Computed values

We ran PW91 on Mo and found that its mean density of states in a window of roughly ±0.2 eV centred on EF is 0.646 states/eV per atom, its Fermi velocity averaged over the Fermi surface is 7.716 10⁵ m/s, its Hill-averaged shear modulus GH is 113.9 GPa, its VRH Young's modulus is 298.0 GPa, its c11 is 455.9 GPa and its c12 is 161.4 GPa. In experiments on it, the shear modulus is 120 GPa (bcc), the Young's modulus is 324 GPa (bcc, 298 K), the C11 is 460 GPa (single crystal, 293 K, ultrasonic) and the C12 is 176 GPa (bcc, single crystal, 298 K).
We ran PBE+D3(BJ) on Zn4Te3S in P-43m (-1.6% biaxial strain in the (001) plane) and found that its average volume per atom is 25.8 Å³ per atom.